Calculated properties

- SiO2/Si(001), Si atom (bonded to 2 H at 1.48 to 1.63 Å and 2 Si at 2.29 to 2.31 Å; bonded to the added H; 0.8 Å into the Si from the interface) at a regular Si-Si bond with added H (charge +1; 0.1 Å into the Si from the interface) in a stack: HSE06 (remark: one small model of the interface; the passivant doesn't stay bonded at the defect; the named bond stays whole, and another breaks) intrinsic-atomic-orbital (IAO) charge of Si (ground state) 0.35 e
- nitrided SiO2 on the 4H-SiC{0001} faces, Si atom (bonded to 1 H at 1.51 Å, 3 O at 1.66 to 1.76 Å and 1 N at 1.92 Å; bonded to the added H; 2.0 Å into the amorphous SiO2 from the interface at the Si face (0001) of 4H-SiC) at interstitial H (charge -1; 3.1 Å into the amorphous SiO2 from the interface at the Si face (0001) of 4H-SiC) in a stack: HSE06 (remark: one small model of the interface) intrinsic-atomic-orbital (IAO) charge of Si (ground state) 1.45 e